Computed values

| Crystal | Space group | System | Method | Remark | Result |
|---|---|---|---|---|---|
| Cu3Sn | Pmmn | cleavage fracture on (011) planes, Strukturbericht D0_a, cell axes ordered b < c < a, separation between atomic layers spaced 0.61 Å, both fracture surfaces Cu-terminated | PBEsol on rescaled r2SCAN geometries | not checked against measurements | relaxed work of separation (both faces together, in the 1×1 cell) 2.55 J/m²; rigid work of separation (both faces together, unrelaxed) 2.95 J/m²; peak traction (in rigid separation, estimated at r2SCAN's peak opening) 18.0 GPa |
| a-InGaZnO (In:Ga:Zn = 1:1:4) | - | O atom (bonded to 1 In, 1 Ga and 2 Zn; 3.95 Å from the defect) at an O vacancy (charge +2; the missing O was bonded to 1 In, 1 Ga and 2 Zn; nearest metals Zn at 2.1 Å, Zn at 2.3 Å, Ga at 2.3 Å, In at 2.6 Å and Ga at 2.9 Å) | LAK on r2SCAN geometries | such values missed their lab check; a learned potential made the glass | quadrupole coupling C_Q of ¹⁷O -2.39 MHz |
| Si(111) surface with each topmost Si atom bonded to one H atom | - | etch step (*Si)GeF3 → *SiF + GeF2(g) (GeF2 leaving), A_cell = 1.15 nm² | transition-state theory on HSE06-D3(BJ)//r2SCAN+rVV10 with a ωB97M-V cluster correction | r2SCAN+rVV10 missed its lab check on barriers | log10 of the rate constant of crossing the barrier in s⁻¹ (25 °C) -6.3; log10 of the rate constant of crossing the barrier in s⁻¹ (250 °C) 2.0; log10 of the rate constant of crossing the barrier in s⁻¹ (600 °C) 6.5 |
| pristine Cu(111) | - | surface Cu atom (bonded to 9 Cu, and to N of the adsorbate; 0.3 Å above the adsorbate-free surface's top heavy atom) beside intact adsorbed trimethyl(pyrrolidino)silane, 0.67 nm⁻² coverage | r2SCAN ΔSCF on r2SCAN+rVV10 geometries | its lab check passed, but had no case like this | core-level Cu 2p3/2 binding energy (from the Fermi level, calibrated to one measured line) 932.35 eV; core-level Cu 2p3/2 binding-energy shift (relative to the substrate's own line) -0.45 eV; initial-state part of the Cu 2p3/2 shift (relative to the substrate's own line) -0.52 eV; final-state (screening) part of the Cu 2p3/2 shift (relative to the substrate's own line) 0.07 eV |
| BN | F-43m | Mg(B)-S(N) associate, charge 0, atom: B with 3 N at 1.54 to 1.55 Å and 1 S at 1.78 Å, 1.8 Å from the defect | r2SCAN ΔSCF | such values missed their lab check, which had only other elements | core-level B 1s binding-energy shift (relative to the perfect crystal) -0.28 eV; initial-state part of the B 1s shift (relative to the perfect crystal) -0.07 eV; final-state (screening) part of the B 1s shift (relative to the perfect crystal) -0.21 eV |
| monoclinic ZrO2 | P21/c | Ge on Zr's site next to Hf on Zr's site, charge -1, spin 1/2, about C1 symmetry, nucleus: Zr with 7 O at 2.04 to 2.28 Å, 3.65 Å from the atom with the most spin | HSE06 | this charge is never the stable one; the isotropic part is numerically unsure by about 3 MHz; the isotropic part lacks core polarization | principal ⁹¹Zr hyperfine value (smallest in size) -5.35 MHz; principal ⁹¹Zr hyperfine value (middle in size) -5.97 MHz; principal ⁹¹Zr hyperfine value (largest in size) -9.96 MHz |
| the gas-phase protolysis NbH3Cp2 + CH3OH → NbH3(CH3O)Cp + CpH | - | - | transition-state theory with Eckart tunneling on ωB97M-V//ωB97X-D3(BJ) | this method missed its lab check on rates | log10 of the reaction probability per collision (100 °C, high-pressure limit) -25.4; log10 of the reaction probability per collision (200 °C, high-pressure limit) -21.0; log10 of the reaction probability per collision (300 °C, high-pressure limit) -18.2; log10 of the reaction probability per collision (400 °C, high-pressure limit) -16.1 |
| otherwise H-covered diamond(001)-2×1 | - | reaction H(g) + NH2* → NH* + H2(g) (abstraction by a radical) at a surface C atom, a neighbouring C bears H, 1.01 nm² cell | r2SCAN+rVV10 | - | zero-point correction to the activation barrier (from the adsorbed state) -0.09 eV; zero-point correction to the transition-state energy (relative to the separated reactants) -0.07 eV; zero-point correction to the adsorption energy before reaction 0.02 eV; zero-point correction to the reaction energy (from the separated reactants to the separated products) -0.11 eV |
| Co | P6_3/mmc | one-dimensional strain normal to (10-10), laterally clamped | PBEsol | past the first instability in PBEsol | true tensile stress (at 15% tensile strain) 34.0 GPa; true tensile stress (at 18% tensile strain) 36.1 GPa; true tensile stress (at 21% tensile strain) 37.5 GPa; true tensile stress (at 24% tensile strain) 38.3 GPa; true tensile stress (at 27% tensile strain) 38.7 GPa; true tensile stress (at 30% tensile strain) 38.7 GPa |
| Mo(110) slab with a p(2×1) array of O adatoms in threefold-coordinated hollows (½ monolayer) | - | C atom (in C5H7O2; bonded to 3 H and C; one of 2 alike) of reacted acetylacetone (enol) (split into C5H7O2 (on Mo) and H (on Mo)), 0.89 nm⁻² coverage | RPBE ΔSCF on r2SCAN+rVV10 geometries | not checked against measurements; other products may be lower | core-level C 1s binding-energy shift (relative to C bonded to 3 H and C in gaseous Hacac, a mean over 2 such atoms, after adding the adsorbate-free surface's work function) -0.86 eV |
| a-GaZnO (Ga:Zn = 1:5) | - | O atom (bonded to 1 Ga and 3 Zn at 1.88 to 2.12 Å), defect-free, melt-quenched sample 3 | r²SCAN | such values missed their lab check; a learned potential made the glass; the sign means little, as η is near 1 | quadrupole coupling C_Q of ¹⁷O 2.53 MHz; field-gradient asymmetry η 0.96 |
| a-InGaO (In:Ga = 1:2) | - | Ga atom (bonded to 4 O; to 5 O without the defect; 2.30 Å from the defect) at an O vacancy with one H 2.3 Å away (charge -1; as H on metal; the missing O was bonded to 1 In and 3 Ga; the metals nearest to the vacant site are Ga at 1.6 Å, Ga at 1.7 Å, Ga at 2.3 Å, In at 2.7 Å and Ga at 3.3 Å) | LAK on r2SCAN geometries | such values missed their lab check; a learned potential made the glass; metals trap two of the electrons, and in HSE06 such forms are almost never as stable as charge +1 | quadrupole coupling C_Q of ⁷¹Ga 31.4 MHz |
| one Se atom on free-standing monolayer h-BN with a Stone-Wales defect | - | the relaxed defect's two sides differ, and one is called the upper, at the transition state for passing through | HSE06-D3(BJ) on r2SCAN+rVV10 geometries | bonds of the sheet break open; new bonds form within the sheet; the atom heals the defect | theoretical gap between the filled and empty levels at Γ (in a periodic sheet of 72 atoms) 4.92 eV |
| bare Ta(110) | - | surface Ta atom (bonded to 10 Ta, and to N of the adsorbate; 0.3 Å above the adsorbate-free surface's top heavy atom; one of 2 alike) beside reacted SiH(NMe2)3 (split into C6H18N3Si (on Ta) and H (on Ta)), coverage 0.81 per nm² | r2SCAN ΔSCF on r2SCAN+rVV10 geometries | its lab check passed, but had no case like this; other products may be lower | core-level Ta 4f7/2 binding energy (from the Fermi level, calibrated to one measured line) 22.24 eV; core-level Ta 4f7/2 binding-energy shift (relative to the substrate's own line) 0.68 eV; initial-state part of the Ta 4f7/2 shift (relative to the substrate's own line) 0.75 eV; final-state (screening) part of the Ta 4f7/2 shift (relative to the substrate's own line) -0.07 eV |
| breakup of surface-bound CH3OH into adsorbed CH3 and OH fragments on the (0001) face of ruthenium already carrying 2.0 CH2CHCHCH2 per square nanometer | - | slab cell with a surface area of 1.02 nm² | harmonic transition-state theory on optB88-vdW//rev-vdW-DF2 | the same calculation in rev-vdW-DF2 missed its lab check on clean surfaces' barriers; a structure isn't fully relaxed; a lower path, on which other bonds change too, may exist | log10 of the forward rate constant in s⁻¹ (200 °C) 3.2; log10 of the forward rate constant in s⁻¹ (300 °C) 5.3; log10 of the forward rate constant in s⁻¹ (400 °C) 6.8; log10 of the backward rate constant in s⁻¹ (300 °C, per site at unit coverages) -2.2; log10 of the reaction probability per collision from the gas (300 °C, if the layer doesn't block it) -6.0 |
| cubic Y2O3 | Ia-3 | Ge on Y's site next to interstitial H, charge 0, C1 symmetry, atom: the defect's H, with 1 O and 2 Y as neighbours | r²SCAN | - | on-site force constant (stiffest axis, with all other atoms held) 30.3 eV/Å²; on-site force constant (middle axis, with all other atoms held) 2.87 eV/Å²; on-site force constant (softest axis, with all other atoms held) 1.93 eV/Å²; harmonic zero-point energy with H less that with D 79 meV |
| single interstitial Ga atom in a-TiSi | - | relaxed from the largest voids, site-averaged | r²SCAN | this method missed its lab check; a learned potential made the glass; single hops understate the barrier to diffusion | barrier of the easiest single hop 0.99 eV; solution energy at the easiest hop's saddle (against bulk Ga) 1.60 eV |
| SiO2 | P4_2/mnm | cleavage fracture on (001) planes, rutile-type, stepped cut in a 5.92 × 5.92 Å cell | HSE06 on r2SCAN geometries | not checked against measurements; may depend on the slab's thickness | relaxed work of separation (both faces together, for the lowest structure found in r2SCAN) 4.11 J/m² |
| ordered Hf0.5Zr0.5O2 | Pc | Ga(Hf)-W(Hf) associate, polar orthorhombic phase, Hf and Zr in alternate (001) planes, charge -1, spin 1, about C1 symmetry, nucleus: Zr with 7 O at 2.08 to 2.29 Å, 3.38 Å from the atom with the most spin | PBEsol on HSE06 geometries | not checked against measurements | quadrupole coupling eQVzz/h of ⁹¹Zr 26.4 MHz |
| NiSi2 | Fm-3m | vacancy-mediated Bi diffusion, on the Si sublattice, in a pair with one Si vacancy | r²SCAN | not checked against measurements | solute-vacancy binding energy (positive if they attract) 0.94 eV |
| gaseous Cu(NH2)(acac) | - | name: (acetylacetonato)(amido)copper | G0W0@ωB97X-D3(BJ)//ωB97X-D3(BJ) | not checked against measurements | binding energy of occupied level 7 (counted from the highest, with levels of like energy grouped) 10.4 eV; binding energy of occupied level 8 (counted from the highest, with levels of like energy grouped) 10.8 eV; binding energy of occupied level 9 (counted from the highest, with levels of like energy grouped) 10.9 eV; binding energy of occupied level 10 (counted from the highest, with levels of like energy grouped) 11.0 eV; binding energy of occupied level 11 (counted from the highest, with levels of like energy grouped) 11.3 eV; binding energy of occupied level 12 (counted from the highest, with levels of like energy grouped) 11.4 eV |
| elementary step AlH(CH3)2* → AlH(CH3)* + CH3* on NiAl(110) (Al/Ni termination) precovered with 7.5 CH3 per nm² | - | slab cell with a surface area of 0.94 nm² | harmonic transition-state theory on RPBE//rev-vdW-DF2 | the layer rearranges into a lower form than its reference; the barrier may be far too high, as the path may not begin at the reactant's lowest pose; counts from the reactant's rearranged layer; the top may be too high, as its layer is in a higher form than the reactant's | log10 of the backward rate constant in s⁻¹ (300 °C, per site at unit coverages) 2.3 |
| a-InGaO (In:Ga = 2:1) | - | In atom (bonded to 5 O and 1 H; to 6 O without the defect; 1.97 Å from the defect) at an O vacancy holding one H (charge +1; as H on metal; the missing O was bonded to 4 In; nearest metals In at 2.2 Å, In at 2.2 Å, In at 2.5 Å, In at 2.6 Å and Ga at 3.6 Å) | r²SCAN | such values missed their lab check, which had only other elements; a learned potential made the glass | quadrupole coupling C_Q of ¹¹⁵In -95 MHz; field-gradient asymmetry η 0.64 |
| monoclinic-phase (001) HfO2 on top of a-SiO2 | - | Hf atom (bonded to 6 O at 1.99 to 2.24 Å; 2.1 Å from the defect's centre; 1.1 Å into the monoclinic HfO2 from the interface) at an O vacancy (charge +2; 0.6 Å into the amorphous SiO2 from the interface) in a stack | HSE06 ΔSCF | atoms' shifts narrowly missed their lab check; one small model of the interface; the frozen core made Hf's shifts 21% too large in test molecules | core-level Hf 4f binding-energy shift (relative to the mean line inside the monoclinic HfO2 without the defect) 1.35 eV |